Simulation summary

1. Si₀.₅Ge₀.₅(100)-(2×1), with one Cl on each dimer atom, etch step (*Ge)2(*GeCl)SiCl + Cl(g) → (*Ge)2SiCl2 + *GeCl• (Cl• breaking the Si-Ge dimer bond, from the Si side), one Si at the site coordinated before the step to Cl at 2.04 Å and Ge at 2.38, 2.39 and 2.46 Å, 1.22 nm² simulation cell: r²SCAN+rVV10 (remark: one random arrangement of the alloy) length of the newly formed Si-Cl bond in the product 2.06 Å
2. rearranged form of fluorinated wurtzite ZnO(10-10), with F, recoil ejection of O from the surface, kick along the outward normal to the O atom, which has 4 O-Zn bonds to the surface and lies 1.75 Å below the highest atom, 1.34 nm² cell at 0 K: r²SCAN molecular dynamics (remark: not checked against measurements) threshold recoil energy 7.71 eV, ratio of the recoil energy threshold to the removal energy with atoms held fixed 1.10